We ran HSE06 on rhombohedral Co4Al3Si (cobalt aluminum silicide) [R3] (remark: without LO-TO splitting) and found that its top optical phonon is 440 cm-1.